{"formula": "magnesium telluride", "sg": "R3m", "case": "Se_{Te} center (site 1 of 3), site fraction 1/21", "xc": "r2SCANh", "computed widest gap near the Fermi level [eV]": 3.606, "computed gap between filled and empty levels [eV]": 3.606, "measured": "undoped MgTe (phase not stated): band gap 3.49 eV"}
{"formula": "In₂RuY₆", "sg": "P31m", "xc": "HISS", "remark": "doubtful: the cell's symmetry or starting geometry may have kept it from a lower structure", "density of states within about 0.4 eV of the Fermi level [states/eV per atom]": 0.818}
{"formula": "ordered Si₀.₅Ge₀.₅", "sg": "P4̄m2", "case": "Sb_{Ge} center (next to 4 Si), site fraction 1/32", "xc": "r2SCAN+rVV10", "computed widest gap near the Fermi level [eV]": 0.518, "computed gap between filled and empty levels [eV]": 0.000, "measured": "Si0.5Ge0.5 (alloy, amorphous): optical gap 1.43 eV (film, hydrogenated a-Si,Ge:H, about 50 at.% Ge, magnetron sputtered, Tauc plot)"}
{"formula": "InAgMgS₃", "sg": "Cm", "xc": "CAM-B3LYP", "computed band gap [eV]": 4.5}